Simulation summary

- Ga₃Au₄La (P4/mmm), Cd substitutional on Ga (CdGa) (5-fold site), 1/12 substitution: SG4 electronic DOS in a window of about ±0.4 eV centered on the Fermi energy 0.443 states/eV per atom
- Au3Ag12Cu (P4/mmm), Hg substituting for Au (site 1 of 2), 1 in 6: optB88-vdW electronic DOS in a window of about ±0.4 eV centered on the Fermi energy 0.278 states/eV per atom
- Ag₂Mg₆Ba (P4/mmm): PBEsol electronic DOS in a window of about ±0.4 eV centered on the Fermi energy 0.493 states/eV per atom
- Cu₃Ru₄O₁₂ (Im3̄), N substitutional on O (NO), 1/24 substitution: r2SCAN electronic DOS in a window of about ±0.4 eV centered on the Fermi energy 0.609 states/eV per atom